First-principles data

the reaction Mo(CO)6* → Mo(CO)5* + CO* on Mo(110) precovered with 4.6 H per nm², 1.75 nm² cell | r2SCAN+rVV10//rev-vdW-DF2 (remark: the same calculation in rev-vdW-DF2 missed its lab check on clean surfaces' barriers) | transition-state energy relative to the adsorbed reactant 0.06 eV | Ea,app (from the gas-phase reactant) -5.23 eV | transition-state energy relative to that on the clean surface, both referenced to the gas phase -0.07 eV
single Rh adatom at an A-type step on Rh(111) with Ti in every other edge site | transition-state theory on r2SCAN+rVV10 with PBEsol's prefactor (remark: this method missed its lab check on barriers; the slab's magnetism may be an artefact; the added element's arrangement is assumed) | terrace diffusion hop rate per path at 25 °C 5.6e+08 s⁻¹ | terrace diffusion hop rate per path at 100 °C 3e+09 s⁻¹ | terrace diffusion hop rate per path at 250 °C 2e+10 s⁻¹ | terrace diffusion hop rate per path at 400 °C 5.7e+10 s⁻¹